{"formula": "gas-phase dissociative ionization e⁻ + SiMe3(vinyl) → SiMe2(vinyl)⁺ + CH3 + 2 e⁻", "xc": "PBE0-D3(BJ)//ωB97X-D3(BJ)", "remark": "not checked against measurements", "thermochemical reaction threshold ΔE(0 K) [eV]": 9.88}
{"formula": "transition state of the gas-phase reaction Si(CH3)2(N(CH3)2)2 + SiH(NH2)3 → SiH(CH3)2(N(CH3)2) + Si(NH2)3(N(CH3)2)", "case": "singlet path; second reactant: a molecular model of a hydride on nitride; surface modeled: silicon nitride", "xc": "ωB97X-D3(BJ)", "r_Si–N (forming bond) [Å]": 1.82, "Mayer bond order of the forming Si-N bond": 0.80}